Simulation summary

1. clean distorted cubic-phase TaN(100), reaction Ru(EtCp)2 → C14H17Ru* + H* (by C-H scission, with the H going to the surface's N; Ru(EtCp)2 = bis(ethylcyclopentadienyl)ruthenium), 1.54 nm² cell: optB88-vdW//r2SCAN+rVV10 (remark: not checked against measurements; a structure isn't fully relaxed; its electronic state is in doubt; the ideal slab's distortion is peculiar to this cell) reaction energy from the separated reactants to the adsorbed products -0.11 eV
2. hydroxylated monoclinic ZrO2(-111), with 4.5 bridging OH per nm², carrying the product of O-H* + Ru(dmpd)2 → O-Ru(dmpd)* + Hdmpd, reaction Ru(dmpd)* + H2 → RuH* + Hdmpd, 1.33 nm² cell: rev-vdW-DF2//r2SCAN+rVV10 (remark: not checked against measurements; a structure isn't fully relaxed; the precursor's own reaction is doubtful) ΔEr for non-interacting reactants going to non-interacting products 3.17 eV, energy required to desorb the gaseous product 2.98 eV
3. amorphous HfO2 with 6.7 OH per nm², reaction Hf(NO3)4 → Hf(NO3)3* + NO3* at a full inhibitor layer of butanethiol (bound by BuSH + OH* → C4H9S* + H2O; 3.3 per nm²), less one molecule per cell,, 1.19 nm² cell: r2SCAN+rVV10 (remark: not checked against measurements; in the adsorbed product the ligand only bridges to the surface; one patch of a glass that a learned potential made) reaction energy from the separated reactants to the adsorbed products -1.36 eV
4. TiN(111) capped by 1 ML O in the next-layer N positions, with one in three O bearing H, reaction O-H* + WCl5 → O-WCl4* + HCl, 0.93 nm² cell: r2SCAN+rVV10 (remark: not checked against measurements; other bonds change too) reaction energy from the separated reactants to the adsorbed products -0.86 eV, ΔEr for non-interacting reactants going to non-interacting products -0.59 eV, energy required to desorb the gaseous product 0.28 eV
5. Si(110), with one H on each top Si atom, reaction Si-H* + HfCl4 → Si-HfCl3* + HCl, 1.25 nm² cell: optB88-vdW//r2SCAN+rVV10 (remark: not checked against measurements) reaction energy from the separated reactants to the adsorbed products 1.26 eV, ΔEr for non-interacting reactants going to non-interacting products 1.50 eV, energy required to desorb the gaseous product 0.24 eV
6. clean W(110) surface, reaction SiMe2(tBu)(NMe2) → SiMe2(tBu)* + NMe2* (SiMe2(tBu)(NMe2) = (tert-butyl)(dimethylamino)dimethylsilane), 1.13 nm² cell: rev-vdW-DF2//r2SCAN+rVV10 (remark: not checked against measurements) reaction energy from the separated reactants to the adsorbed products -2.06 eV
7. amorphous SiO2 with 4.1 OH per nm², reaction C6H6O3P* + H* → PhPO3H2 at a full inhibitor layer of phenylphosphonic acid (bound by PhPO3H2 + OH* → PC6H6O3* + H2O; 3.4 per nm²), 1.45 nm² cell: optB88-vdW//r2SCAN+rVV10 (remark: r2SCAN+rVV10 missed its lab check on layers' densities and losses; one patch of a glass that a learned potential made; the slab has a lower form) E_rxn, adsorbed final state 2.00 eV, overall reaction energy to the desorbed, non-interacting products 3.65 eV, energy required to desorb the gaseous product 1.64 eV
8. bare a-Al2O3, reaction Ru(EtCp)2 → Ru(EtCp)* + EtCp* (Ru(EtCp)2 = bis(ethylcyclopentadienyl)ruthenium) at a full inhibitor layer of aniline (bound by aniline → C6H6N* + H*; 2.7 per nm²), less one molecule per cell,, 1.11 nm² cell: HSE06-D3(BJ)//r2SCAN+rVV10 (remark: not checked against measurements; one patch of a glass that a learned potential made) reaction energy from the separated reactants to the adsorbed products 2.38 eV
9. β-Si3N4(0001) with 6.0 OH and 6.0 NH per nm², carrying the product of O-H* + Mo(PhEt)2 → O-Mo(PhEt)(PhEt·H)*, reaction Mo(PhEt)(PhEt·H)* + H2 → MoH(PhEt)(PhEt·H)* + H* (with that H on an atom that held the fragment), 1.50 nm² cell: optB88-vdW//r2SCAN+rVV10 (remark: not checked against measurements; a product has no bond to the surface, and might desorb; other bonds change too; the reference surface relaxed to a lower form; the slab has a lower form; the surface rearranged as it relaxed) reaction energy from the separated reactants to the adsorbed products -0.47 eV
10. amorphous MoO3, OH coverage 4.1 nm⁻² (native MoOx model), reaction Ru(cymene)(chd) → C16H21Ru* + H* (by C-H scission; Ru(cymene)(chd) = (1,3-cyclohexadiene)(p-cymene)ruthenium), 1.46 nm² cell: HSE06-D3(BJ)//r2SCAN+rVV10 (remark: not checked against measurements; its electronic state is in doubt; one patch of a glass that a learned potential made) annealed-surface reaction energy, separated reactants to adsorbed products -2.59 eV
11. clean Ru(0001) surface, reaction CoCp2 → C10H9Co* + H* (by C-H scission; CoCp2 = bis(cyclopentadienyl)cobalt) at a full inhibitor layer of (dimethylamino)trimethylsilane (bound by SiMe3(NMe2) → SiC5H14N* + ½ H2; 1.9 per nm²), 1.57 nm² cell: r2SCAN+rVV10 (remark: not checked against measurements; the inhibitors move aside, over an unknown barrier) reaction energy from the separated reactants to the adsorbed products -0.92 eV
12. amorphous TiO2 film surface with an areal OH density of 4.1/nm², reaction O-H* + TiCl4 → O-TiCl3* + HCl at a full inhibitor layer of acetylacetone (enol) (bound by Hacac + OH* → C5H7O2* + H2O; 2.0 per nm²), 1.46 nm² cell: HSE06-D3(BJ)//r2SCAN+rVV10 (remark: not checked against measurements; one patch of a glass that a learned potential made) ΔEr for non-interacting reactants going to non-interacting products -0.48 eV